First-principles data

r2SCAN ΔSCF on r2SCAN+rVV10 geometries run on aminated (001) surface of monoclinic HfO₂ with 3.8 bridging NH₂ and 3.8 bridging OH groups per nm², O atom (in C5HF6O2; bonded to C; accepting an H bond from O) of reacted hexafluoroacetylacetone (enol) (split into C5HF6O2 (on Hf) and H (on O)), adsorbed at an areal density of 0.95/nm² (remark: its lab check passed, but had no case like this; the surface is metastable, as it has a lower form; other products may be lower) finished: core-level O 1s binding energy (from the vacuum level of the adsorbate-free surface, calibrated to one measured line) = 536.32 eV, core-level O 1s binding-energy shift (relative to the substrate's own line) = 1.61 eV, initial-state part of the O 1s shift (relative to the substrate's own line) = 0.90 eV, final-state (screening) part of the O 1s shift (relative to the substrate's own line) = 0.71 eV